Cr2Ti2WC5 [R-3m], Bi substituting for W, 1 in 4 by PBEsol -> substitutional energy 8.02 eV